Within DFT (PBEsol), wurtzite Al0.75Sc0.25N alloyed with Lu at 12.5% of the cation sites (stress-free, one quasi-random Al30Sc12Lu6N48 cell, uniform polarization reversal through the layered hexagonal structure) (remark: not checked against measurements) is found to have a transition-state energy for polarization switching, relative to the initial polar state of 65.6 meV per formula unit, an energy difference between the reversed and initial states at fixed dopant positions of 6.8 meV per formula unit and a c-axis spontaneous polarization, half the polarization change on switching of 102.1 μC cm⁻².
Within ωB97X-D3(BJ), the transition state of the gas-phase reaction Ru(chd)(CO)2 + Si(OH)2(OSiH3)2 → RuH(OSi(OH)(OSiH3)2)(chd)(CO)2 (singlet path; second reactant: a molecular model of a geminal silanol; surface modeled: silica; chd: 1,3-cyclohexadiene) is found to have an imag. freq. (abs. value) of 1195 cm-1 and a Hirshfeld fragment charge (first reactant) of 0.30 e.